Simulation summary

PET-OMAD-S (machine-learned potential) gives ZrSi<sub>2</sub>N<sub>4</sub> (P2<sub>1</sub>/m, #11) an E<sub>f</sub> of -1.24 eV atom⁻¹.

LDA predicts that a 2D sheet of SnPb<sub>3</sub>S<sub>2</sub>Se<sub>2</sub> (remark: doubtful) has an electron affinity of 3.16 eV.

r²SCAN predicts that a 2D sheet of ZrSnSe<sub>4</sub> (C2/m, #12) (number of layers: 1) has a calculated bandgap energy of 0.00 eV.

rev-vdW-DF2 predicts that Ge<sub>8</sub>SSe<sub>5</sub>Te<sub>2</sub> (Pm, #6) has a mean separation ⟨d⟩ between germanium and its 3 closest neighbors of 2.640 Å.

GGA-PBE predicts that HfWCN (P3m1, #156) has a density of electronic states g(E) within roughly 0.4 eV on either side of the Fermi level of 0.384 states/eV per atom.

PET-OMat-S (machine-learned potential) predicts that a neutral missing N atom (v<sub>N</sub>) (site 5 of 6) in GaAlN<sub>2</sub> (Cm, #8) (vs. pure elements, 36 atoms/cell) has an E<sub>f</sub> of 3.67 eV.

GGA-PBE gives the (100) GeSi<sub>3</sub> surface (Fmm2, #42) (9.7 Å thick hydrogen-passivated film) an electron affinity of 3.68 eV.

GGA-PBEsol predicts that a film, in (010) orientation, of HfNi (ca. 15 Å thick, outermost hafnium exchanged for titanium) has a density of electronic states g(E) within roughly 0.2 eV on either side of the Fermi level of 0.932 states/eV per atom.

GGA-PBE predicts that a Mn substitutional on Ti (Mn<sub>Ti</sub>) (next to 2 C and 4 N) in Ti<sub>5</sub>CN<sub>4</sub> (I4/m, #87) (dopant: Mn, 20%) has an a of 6.759 Å, a lattice parameter c of 4.207 Å, a mean dopant-site bond length (CN = 6) of 2.141 Å and a relative change in volume per atom of -0.971 %.

PBE+D3(BJ) gives WMoS2Te2 (Pmn21) an a of 3.273 Å, a b-axis length of 5.960 Å and a lattice parameter c of 13.73 Å.

HSE gives a W substitutional on Ta (W<sub>Ta</sub>) (site 1 of 2) in LuScTa<sub>2</sub>O<sub>8</sub> (P2, #3) (1-in-4 replacement) a calculated maximum bandgap in the neighbourhood of the Fermi energy of 3.240 eV, a calculated occupied-unoccupied gap of 1.615 eV, a total magnetic moment per cell of 1 Bohr magnetons and a maximum atom-resolved spin moment of 0.756 Bohr magnetons.

r²SCAN gives the (100) TaNb<sub>3</sub>V<sub>2</sub>C<sub>6</sub> surface (C2/m, #12) (4.6 Å thick layer) a density of electronic states g(E) within roughly 0.2 eV on either side of the Fermi level of 0.627 states/eV per atom.

optB86b-vdW gives ZrV<sub>2</sub>H<sub>4</sub> (I4<sub>1</sub>/a, #88) a volume per atom of 8.3 A^3/atom.

GGA-PBE gives Ag substituting for Pd in Pt3PdSi4 (Pm) (1 in 4) a substitution energy E<sub>sub</sub> of 2.03 eV.

LDA gives FeSe (P4/nmm, #129) (remark: doubtful) a density of electronic states g(E) within roughly 0.2 eV on either side of the Fermi level of 0.755 states/eV per atom and a mean Fermi velocity ⟨v<sub>F</sub>⟩ of 2.546 10⁵ m/s.

HSE06@PBE gives the (10-10) 4H-SiC surface (P6<sub>3</sub>mc, #186) (8.0 Å thick hydrogen-passivated film) an electron affinity of 1.87 eV.

LDA gives the (11-20) NiAs-type TiAs surface (3.6 Å thick layer) an electron work function of 4.91 eV.

GGA-PBE gives Pb substituting for Sn in Sr2HfSnO6 (C2/m) (1 in 4) a calculated maximum bandgap in the neighbourhood of the Fermi energy of 2.803 eV and a calculated occupied-unoccupied gap of 2.803 eV.

EAM (force field) predicts that Fe<sub>2</sub>PtNi (Pmmm, #47) (remark: without LO-TO splitting) has an ω<sub>max</sub>(Γ) of 279 cm⁻¹.

HSEsol predicts that a film, in (100) orientation, of OsSb<sub>2</sub> (≈9-Å-thick layer) has a calculated bandgap energy of 0.00 eV.

LDA gives the (100) surface of AlSb (I-4m2) (8.2 Å film) an electron work function of 4.61 eV. Experiment gives AlSb (zincblende, F-43m) a work function of 4.86 eV.

PET-OMAD-S+D3(BJ) (machine-learned potential) gives a Sb substitutional on Sn (Sb<sub>Sn</sub>) in TiSnS<sub>3</sub>Se (P3m1, #156) (1-in-4 replacement) a substitution energy E<sub>sub</sub> of 0.88 eV.

r²SCAN predicts that the (11-20) ZrSiC<sub>2</sub> surface (R3m, #160) (4.9 Å thick layer) has an average nearest-neighbor distance ⟨d<sub>NN</sub>⟩ of 1.930 Å, a slab thickness between the outermost nuclei of 3.609 Å and a minimum atomic pair distance r<sub>min</sub> of 1.806 Å.

GGA-PBEsol predicts that the (100) WGeSi surface (I4mm, #107) (4.9 Å thick layer) has an E<sub>surf</sub> of 2.42 J m-2.